Simulation summary

Calculations on tetragonal SnSiC₂ (space group P4̄m2) (under uniaxial strain of -0.8% in the [100] direction) with HSE yield a calculated lowest direct band-gap energy E_dir of 2.711 eV. With PBE+D3(BJ), we obtain for a freestanding sheet of indium monoselenide (uniaxial strain of +1.6% in the sheet plane, transverse to the shortest primitive vector) a calculated E_gap of 1.26 eV.